We ran G0W0 with spin-orbit coupling on Ag2GaAlSe4 (space group I-4) and found that its calculated band-gap energy is 2.00 eV.
We ran r²SCAN+rVV10 on orthorhombic TiSnSb (space group Fddd) and found that its calculated band-gap energy is 0.00 eV.